First-principles data

With transition-state theory on optB88-vdW//r²SCAN+rVV10, we obtain for the reaction [C2H2N3]* + Ru(tmm)(CO)3 → [C2H2N3]Ru(tmm)(CO)2* + CO (Ru(tmm)(CO)3 = tricarbonyl(trimethylenemethane)ruthenium) at a full inhibitor layer of 1,2,4-triazole (bound by triazole → C2H2N3* + ½ H2; 5.6 per nm²), less one molecule per cell, on clean (100) surface of TiN (1.78 nm² supercell, gas pressure 10 Pa) (remark: not checked against measurements; its electronic state is in doubt; with estimated vibrations) an activation energy of the reaction from the adsorbed state, from the local Arrhenius slope at 250 °C of 1.45 eV, a decadic logarithm of the rate coefficient in s⁻¹ for reaction out of the adsorbed state at 250 °C of -2.7, a log10 of the reverse rate constant in s⁻¹ at 250 °C of 8.1 and a log10 of the reaction probability at 250 °C of -11.5.
Calculations on the reaction N-H* + MoCl5 → N-MoCl4* + HCl at a full inhibitor layer of hexafluoroacetylacetone (enol) (bound by Hhfac + NH2* → C5HO2F6* + NH3; 1.7 per nm²) on non-crystalline Si3N4 with 4.3 surface NH2 and 4.3 surface NH per square nanometer (1.16 nm² supercell, gas pressure 10 Pa) with transition-state theory on HSE06-D3(BJ)//r²SCAN+rVV10 (remark: not checked against measurements; its edge-sharing tetrahedra may be unusually reactive; its electronic state is in doubt; one patch of a glass that a learned potential made; the slab has a lower form; with estimated vibrations) yield an activation energy of the reaction from the adsorbed state, from the local Arrhenius slope at 400 °C of 1.02 eV and a decadic logarithm of the rate coefficient in s⁻¹ for reaction out of the adsorbed state at 400 °C of 3.9.
Calculations on the reaction OH* + OctSH → C8H17S* + H2O (OctSH = 1-octanethiol) on methylated amorphous SiO2 as a model for SiOCH, with 2.8 Si–CH3 nm⁻² and 1.4 OH nm⁻² (2.90 nm² supercell, gas pressure 10 Pa) with transition-state theory on optB88-vdW//r²SCAN+rVV10 (remark: r2SCAN+rVV10 missed its lab check on sticking probabilities; one patch of a glass that a learned potential made; the slab may have a lower form) yield an activation energy of the reaction from the adsorbed state, from the local Arrhenius slope at 250 °C of 1.48 eV, a decadic logarithm of the rate coefficient in s⁻¹ for reaction out of the adsorbed state at 250 °C of -3.1, a log10 of the reverse rate constant in s⁻¹ at 250 °C of 5.7 and a log10 of the reaction probability at 250 °C of -12.0.
With transition-state theory on rev-vdW-DF2//r²SCAN+rVV10, we obtain for the reaction O-H* + Ru(acac)2(CO)2 → O-Ru(acac)(CO)2* + Hacac (Ru(acac)2(CO)2 = bis(acetylacetonato)dicarbonylruthenium) on amorphous MoO3 with 4.1 OH per nm² (a model of molybdenum's native oxide) (1.46 nm² cell, gas at 10 Pa) (remark: this method missed its lab check on sticking probabilities; an upper limit; from a constrained structure, not a true saddle; one patch of a glass that a learned potential made; with estimated vibrations) an activation energy of the reaction from the adsorbed state, from the local Arrhenius slope at 250 °C of 0.80 eV, a decadic logarithm of the rate coefficient in s⁻¹ for reaction out of the adsorbed state at 250 °C of 3.4 and a log10 of the reaction probability at 250 °C of -7.1.
Calculations on the reaction C3H7Cl2Si* + H2 → C3H8Cl2Si + H* at a full inhibitor layer of trichloro(propyl)silane (bound by Si(nPr)Cl3 + H* → SiC3H7Cl2* + HCl; 2.7 per nm²) on a-Al2O3 (7.2 OH/nm²) (1.11 nm² supercell, gas pressure 10 Pa) with transition-state theory on ωB97M-V//r²SCAN+rVV10 (remark: r2SCAN+rVV10 missed its lab check on layers' densities and losses; a higher saddle may lie on the way; one patch of a glass that a learned potential made; other bonds change too; the slab has a lower form) yield an activation energy of the reaction from the adsorbed state, from the local Arrhenius slope at 250 °C of 2.16 eV, a decadic logarithm of the rate coefficient in s⁻¹ for reaction out of the adsorbed state at 250 °C of -10.7, a log10 of the reverse rate constant in s⁻¹ at 250 °C of 5.1 and a log10 of the reaction probability at 250 °C of -22.9.
Calculations on the reaction Al(iBu)3 → Al(iBu)2* + iBu* (Al(iBu)3 = triisobutylaluminium) on clean Mo(110) (1.54 nm² supercell, gas pressure 10 Pa) with transition-state theory on r²SCAN+rVV10 (remark: this method missed its lab check on sticking probabilities) yield an activation energy of the reaction from the adsorbed state, from the local Arrhenius slope at 250 °C of 0.12 eV, a log₁₀ of the Arrhenius prefactor for the surface reaction starting from the adsorbed state, in s⁻¹, at 250 °C of 13.2, a decadic logarithm of the rate coefficient in s⁻¹ for reaction out of the adsorbed state at 250 °C of 12.1, a log10 of the reverse rate constant in s⁻¹ at 250 °C of 4.8 and a log10 of the reaction probability at 250 °C of 0.0.
With transition-state theory on optB88-vdW//r²SCAN+rVV10, we obtain for the reaction Mo(NMe2)4 → C8H23MoN4* + H* (by C-H scission; Mo(NMe2)4 = tetrakis(dimethylamido)molybdenum) at a full inhibitor layer of butanethiol (bound by BuSH → C4H9* + S* + ½ H2; 2.7 per nm²) on clean W(110) (1.48 nm² supercell, gas pressure 10 Pa) (remark: not checked against measurements; with estimated vibrations) an activation energy of the reaction from the adsorbed state, from the local Arrhenius slope at 250 °C of 1.00 eV, a decadic logarithm of the rate coefficient in s⁻¹ for reaction out of the adsorbed state at 250 °C of -1.0, a log10 of the reverse rate constant in s⁻¹ at 250 °C of 5.4 and a log10 of the reaction probability at 250 °C of -9.4.
With transition-state theory on r²SCAN+rVV10, we obtain for the reaction Ru(EtCp)2 → C14H17Ru* + H* (by C-H scission; Ru(EtCp)2 = bis(ethylcyclopentadienyl)ruthenium) at a full inhibitor layer of thiophene (bound by thiophene → C4H4S*; 2.5 per nm²), less one molecule per cell, on clean Ru(0001) (1.57 nm² supercell, gas pressure 10 Pa) (remark: not checked against measurements; an unconfirmed saddle; with estimated vibrations) an activation energy of the reaction from the adsorbed state, from the local Arrhenius slope at 250 °C of 0.43 eV, a log₁₀ of the Arrhenius prefactor for the surface reaction starting from the adsorbed state, in s⁻¹, at 250 °C of 12.8, a decadic logarithm of the rate coefficient in s⁻¹ for reaction out of the adsorbed state at 250 °C of 8.7, a log10 of the reverse rate constant in s⁻¹ at 250 °C of 9.5 and a log10 of the reaction probability at 250 °C of 0.0.
With transition-state theory on optB88-vdW//r²SCAN+rVV10, we obtain for the reaction Ru(tmm)(CO)3 → Ru(tmm)(CO)2* + CO (Ru(tmm)(CO)3 = tricarbonyl(trimethylenemethane)ruthenium) at a full inhibitor layer of acetic acid (bound by AcOH + OH* → C2H3O2* + H2O; 3.4 per nm²) on amorphous WO3 with 4.1 OH/nm² (model of the native oxide on W) (1.46 nm² supercell, gas pressure 10 Pa) (remark: not checked against measurements; from a constrained structure, not a true saddle; one patch of a glass that a learned potential made; with estimated vibrations) an activation energy of the reaction from the adsorbed state, from the local Arrhenius slope at 250 °C of 1.48 eV, a decadic logarithm of the rate coefficient in s⁻¹ for reaction out of the adsorbed state at 250 °C of -1.2, a log10 of the reverse rate constant in s⁻¹ at 250 °C of 9.1 and a log10 of the reaction probability at 250 °C of -11.6.
With transition-state theory on HSE06-D3(BJ)//r²SCAN+rVV10, we obtain for the reaction [C4H9O3P]H* + MoO2Cl2 → [C4H9O3P]MoO2Cl* + HCl at a full inhibitor layer of butylphosphonic acid (bound by BuPO3H2 + OH* → PC4H10O3* + H2O; 3.3 per nm²) on amorphous HfO2 with 6.7 OH per nm² (1.19 nm² cell, gas at 10 Pa) (remark: not checked against measurements; an unconfirmed saddle; one patch of a glass that a learned potential made; with estimated vibrations) an activation energy of the reaction from the adsorbed state, from the local Arrhenius slope at 400 °C of 0.84 eV, a decadic logarithm of the rate coefficient in s⁻¹ for reaction out of the adsorbed state at 400 °C of 7.0, a log10 of the reverse rate constant in s⁻¹ at 400 °C of 9.4 and a log10 of the reaction probability at 400 °C of -5.3.